{"compound": "SrCo(SeO4)2", "space_group": "R-3", "method": "r²SCAN+U", "site moments (Co) [μB]": 2.65}